{"compound": "amorphous-phase InGaZnO4", "system": "In atom (bonded to 6 O at 2.04 to 2.61 Å), undefected host, quenched structure no. 5", "method": "r²SCAN with semicore states", "remark": "such values missed their lab check, which had only other elements; a learned potential made the glass; the sign means little, as η is near 1", "¹¹⁵In NMR quadrupolar coupling parameter C_Q [MHz]": -281}